DFT results

Task: estimate the DFT-r2SCAN result for InIr2SnSr in P4/nmm, No. 129.
Answer: Re(ε) at 633 nm -4.6 and imaginary part of the relative permittivity at 633 nm 19

Q: What does DFT-HSE06 give for MnO6WZn2 in R3, No. 146?
A: The maximum absolute local magnetic moment on Mn (atomic-sphere integration) is 4.18 μ_B.

Q: What does DFT-r2SCAN give for La5Fe3Al2 in I213?
A: The density of states at the Fermi level is 0.78 per eV per atom.

Q: What does DFT-HSE06 give for CuF5Ga in Immm, No. 71?
A: The maximum absolute local magnetic moment on Cu (atomic-sphere integration) is 0.83 μ_B.